Calculated properties

crystal	case	functional	remark	average metal–oxygen bond distance for surface O bonded to 4 cations [Å]	mean Bader charge qB of μ_4-O at the surface [e]	average M–OH bond length for surface OH coordinated to 2 cations [Å]	⟨q_Bader⟩ of μ_2-OH at the surface [e]
polar o-phase (Pca21) HfO2 (100) film with 6 layers of metal ions and vacuum on both sides	polar axis [001], HCl-covered surfaces (1 HCl/25 Å² each)	r²SCAN+rVV10	not checked against measurements	2.17	-1.33	2.11	-0.67